{"compound": "Sn3As2SeS5", "space_group": "P1, No. 1", "system": "-1% biaxial strain in the (010) plane", "method": "DFT-PBEsol", "E_strained − E_unstrained [meV per atom]": 0.620, "average in-plane stress (tensile positive) [GPa]": -0.395}
{"compound": "Ta5Pt3", "space_group": "Cmmm, No. 65", "method": "BEEF-vdW", "DOS near EF (about ±0.2 eV) [states/eV per atom]": 0.803}
{"compound": "Sr2IrZn", "space_group": "Amm2, No. 38", "method": "DFT-r2SCAN", "lattice constant a [angstrom]": 4.377, "b-axis lattice constant [angstrom]": 4.551, "lattice parameter c [angstrom]": 11.17, "D_calc [g/cm^3]": 6.460, "⟨dNN⟩ [angstrom]": 2.810}
{"compound": "Ga6Se5S", "space_group": "P3m1, No. 156", "method": "HISS", "theoretical bandgap [eV]": 2.22}
{"compound": "Ge3S3SeTe2", "space_group": "P31m, No. 157", "method": "rev-vdW-DF2", "mean atomic volume [A^3/atom]": 23.6}
{"compound": "Sn2Sb2STe4", "space_group": "P-3m1, No. 164", "method": "r²SCAN+rVV10", "remark": "doubtful: the gap is so narrow that the bands may be inverted", "directionally averaged hole effective mass (harmonic mean) [m_e]": 0.079}
{"compound": "Sc5GaN6", "space_group": "Cm, No. 8", "method": "r²SCAN+D3(BJ)-ATM", "remark": "doubtful", "directionally averaged hole effective mass (harmonic mean) [m_e]": 2.730}
{"compound": "NaCdBi", "space_group": "F-43m, No. 216", "method": "DFT-PBEsol", "Hill shear modulus [GPa]": 14.39, "aggregate Young's modulus Y (VRH) [GPa]": 37.48, "elastic constant C11 [GPa]": 48.82, "elastic constant C12 [GPa]": 22.96, "elastic constant C44 [GPa]": 15.45, "Poisson's ratio (Voigt–Reuss–Hill average)": 0.302}
{"compound": "CsKH2I4", "space_group": "I422, No. 97", "system": "on the lattice of CsRbH2I4", "method": "HSE06+BSE", "exciton binding energy (lowest direct state) [eV]": 0.716, "BSE refractive index at 589 nm": 2.123}
{"compound": "CsRb2ReO4", "space_group": "I-4, No. 82", "system": "+2.4% biaxial strain in the (001) plane", "method": "OFR2", "mean atomic volume [A^3/atom]": 21.7}
{"compound": "CdHg3S3Se", "space_group": "R3m, No. 160", "method": "SevenNet-0 (machine-learned potential)", "remark": "without LO-TO splitting", "highest-frequency Γ mode without LO–TO splitting [cm^-1]": 260}
{"compound": "scheelite-type BaWO4", "space_group": "I41/a", "method": "DFT-HSE06", "lowest Γ-point phonon frequency excluding acoustic modes (imaginary reported as negative) [cm^-1]": 64.63}
{"compound": "Sr2H3Br", "space_group": "P-3m1, No. 164", "method": "SOGGA", "directionally averaged hole effective mass (harmonic mean) [m_e]": 0.258, "Hill shear modulus [GPa]": 25.57, "aggregate Young's modulus Y (VRH) [GPa]": 63.09, "elastic constant C11 [GPa]": 81.55, "elastic constant C12 [GPa]": 26.85}
{"compound": "aluminum diboride (AlB2)", "space_group": "P6/mmm, No. 191", "method": "DFT-PBEsol", "B0 [GPa]": 192, "experimental value": "bulk modulus = 170 GPa"}
{"compound": "MnCo", "space_group": "Pmma, No. 51", "system": "+1% biaxial strain in the (001) plane, other dimensions held", "method": "DFT-HSE06", "remark": "without LO-TO splitting", "highest-frequency Γ mode without LO–TO splitting [cm^-1]": 305}
{"compound": "Ga2AlAsS3", "space_group": "Cm, No. 8", "method": "PET-OMAD-S (machine-learned potential)", "B0 [GPa]": 37}